{"formula": "AsPt2Te", "sg": "P-6m2", "xc": "DFT (r2SCAN)", "electrons per atom (filled shells, Te 5s)": 1.8, "band centre from the Fermi level (filled shells, Te 5s) [eV]": -12.42, "electrons per atom (filled shells, Te 5p)": 4.0, "band centre from the Fermi level (filled shells, Te 5p) [eV]": -4.77}
{"formula": "AuBa2Ge3Zn4", "sg": "P-4m2", "xc": "DFT (r2SCAN)", "electrons per atom (filled shells, Ge 4s)": 1.7, "band centre from the Fermi level (filled shells, Ge 4s) [eV]": -8.43, "electrons per atom (filled shells, Ge 4p)": 4.0, "band centre from the Fermi level (filled shells, Ge 4p) [eV]": -2.52}
{"formula": "Br6CsSrY", "sg": "P-31c", "xc": "r2SCAN+rVV10", "electrons per atom (filled shells, Cs 5p)": 6.0, "band centre from the valence band top (filled shells, Cs 5p) [eV]": -6.09, "electrons per atom (filled shells, Y 4d)": 1.7, "electrons per atom (filled shells, Br 4p)": 5.6, "band centre from the valence band top (filled shells, Br 4p) [eV]": -0.82}
{"formula": "Au4GaSb2Sn", "sg": "I4/mmm", "xc": "DFT (r2SCAN)", "electrons per atom (filled shells, Au 5d)": 9.6, "band centre from the Fermi level (filled shells, Au 5d) [eV]": -4.87, "electrons per atom (filled shells, Ga 4s)": 1.7, "band centre from the Fermi level (filled shells, Ga 4s) [eV]": -5.62, "electrons per atom (filled shells, Ga 4p)": 1.9, "band centre from the Fermi level (filled shells, Ga 4p) [eV]": -3.84}
{"formula": "CrNiRh2", "sg": "P4/mmm", "xc": "DFT (r2SCAN)", "electrons per atom (filled shells, Cr 3d)": 4.9, "band centre from the Fermi level (filled shells, Cr 3d) [eV]": -2.43, "electrons per atom (filled shells, Ni 3d)": 8.7, "band centre from the Fermi level (filled shells, Ni 3d) [eV]": -2.29, "electrons per atom (filled shells, Rh 4d)": 8.3, "band centre from the Fermi level (filled shells, Rh 4d) [eV]": -3.05}
{"formula": "C2H12FFeN6O8S2", "sg": "C2/c", "xc": "r2SCAN+rVV10", "electrons per atom (filled shells, F 2p)": 5.7, "band centre from the valence band top (filled shells, F 2p) [eV]": -4.38}
{"formula": "AcLaNa2Se4", "sg": "P2/m", "xc": "r2SCAN+rVV10", "electrons per atom (filled shells, Se 4p)": 4.8, "band centre from the valence band top (filled shells, Se 4p) [eV]": -1.16}
{"formula": "Ti3WMo2B4", "sg": "Amm2", "xc": "DFT (r2SCAN)", "electrons per atom (filled shells, Ti 3d)": 2.9, "band centre from the Fermi level (filled shells, Ti 3d) [eV]": -1.94, "electrons per atom (filled shells, W 5d)": 4.9, "band centre from the Fermi level (filled shells, W 5d) [eV]": -3.04, "electrons per atom (filled shells, Mo 4d)": 5.2, "band centre from the Fermi level (filled shells, Mo 4d) [eV]": -2.89}
{"formula": "Co2NbZn", "sg": "P4/mmm", "xc": "DFT (r2SCAN)", "electrons per atom (filled shells, Nb 4d)": 4.4, "band centre from the Fermi level (filled shells, Nb 4d) [eV]": -2.82, "electrons per atom (filled shells, Co 3d)": 7.9, "band centre from the Fermi level (filled shells, Co 3d) [eV]": -2.25, "electrons per atom (filled shells, Zn 3d)": 10, "band centre from the Fermi level (filled shells, Zn 3d) [eV]": -7.27}
{"formula": "Mo2PtTi3", "sg": "Cmmm", "xc": "DFT (r2SCAN)", "electrons per atom (filled shells, Ti 3d)": 2.8, "band centre from the Fermi level (filled shells, Ti 3d) [eV]": -1.78, "electrons per atom (filled shells, Mo 4d)": 5.5, "band centre from the Fermi level (filled shells, Mo 4d) [eV]": -1.80, "electrons per atom (filled shells, Pt 5d)": 8.8, "band centre from the Fermi level (filled shells, Pt 5d) [eV]": -4.34}
{"formula": "BCCo2La", "sg": "Cmcm", "xc": "DFT (r2SCAN)", "electrons per atom (filled shells, La 5d)": 2.3, "band centre from the Fermi level (filled shells, La 5d) [eV]": -3.63, "electrons per atom (filled shells, La 4f)": 0.2, "band centre from the Fermi level (filled shells, La 4f) [eV]": -2.37, "electrons per atom (filled shells, Co 3d)": 7.7, "band centre from the Fermi level (filled shells, Co 3d) [eV]": -2.22}
{"formula": "Ag2Al3Ga", "sg": "P63/mmc", "xc": "DFT (r2SCAN)", "electrons per atom (filled shells, Al 3p)": 2.2, "band centre from the Fermi level (filled shells, Al 3p) [eV]": -4.25}